First-principles data

compound; space group; system; functional; result; measured
Rb2NbF4; I4/mmm; -; r2SCAN-L; formation energy per atom -2.40 eV/atom; -
L12 Ni3Fe; Pm-3m; -2% uniaxial strain along [110]; DFT (r2SCAN); magnetic moment 1.32 μB/atom; unstrained Ni3Fe (Cu3Au type, Pm-3m): saturation moment per atom 1.2 μB (ordered, approximate)
Lu2BiSbO6; R3; -; DFT (r2SCAN); volume per atom 16.7 Å³ per atom; -
orthorhombic SrSiSn3; No. 42; lattice fixed to that of SrAlSn3; DFT-PBEsol; "directionally averaged bare plasma frequency 5.509 eV; product of resistivity and electron mean free path, averaged over directions 14.33 10⁻¹⁶ Ω m²"; -